tmeda adsorbed on Si-terminated NiSi2(111) precovered with 5.2 Cl per nm², 1.15 nm² cell, tmeda: tetramethylethylenediamine; rev-vdW-DF2; net Bader charge on the adsorbate 0.10 e; work function change on adsorption -0.93 eV; highest harmonic wavenumber of the adsorbate 3097 cm-1